First-principles data

compound, functional, magnetic moment [μB per atom]
orthorhombic silicon diarsenide, r2SCAN+rVV10, 0.00